## clean TiN(100) surface, surface Ti atom (bonded to 5 N, and to I of the adsorbate; level with the adsorbate-free surface's top heavy atom; one of 2 alike) beside intact adsorbed SiH2I2, surface coverage 0.86 nm⁻²
RPBE ΔSCF on r2SCAN+rVV10 geometries results
remark: its lab check passed, but had no case like this; partly dissociated, with a bond stretched by over 18%
core-level Ti 2p3/2 binding-energy shift (relative to the substrate's own line): 0.20 eV

## clean C54 TiSi2(001) surface, surface Ti atom (bonded to H and 8 Si, and to C and Mg of the adsorbate; level with the adsorbate-free surface's top heavy atom) beside intact adsorbed MgCp2, surface coverage 0.64 nm⁻²
r2SCAN ΔSCF on r2SCAN+rVV10 geometries results
remark: its lab check passed, but had no case like this; the thin slab distorts; the surface is metastable, as it has a lower form; partly dissociated, with a bond stretched by over 18%
core-level Ti 2p3/2 binding-energy shift (relative to the substrate's own line): 0.62 eV
initial-state part of the Ti 2p3/2 shift (relative to the substrate's own line): 0.99 eV
final-state (screening) part of the Ti 2p3/2 shift (relative to the substrate's own line): -0.37 eV

## hydroxylated anatase TiO2(001) at a terminal OH coverage of 4.7 nm⁻², surface Ti atom (bonded to 5 O, and to N of the adsorbate; 1.4 Å below the adsorbate-free surface's top heavy atom) beside reacted Hf(NMe2)4 (turned into C8H25HfN4 (with H from the slab, on O and Ti)), surface coverage 0.78 nm⁻²
r2SCAN ΔSCF on r2SCAN+rVV10 geometries results
remark: its lab check passed, but had no case like this; the real surface's full reconstruction is left out; other products may be lower; less sure, as electrons probably drifted into a level that the hole pulls down; less sure for a transition metal in a compound
core-level Ti 2p3/2 binding-energy shift (relative to the substrate's own line): -0.47 eV
final-state (screening) part of the Ti 2p3/2 shift (relative to the substrate's own line): -0.21 eV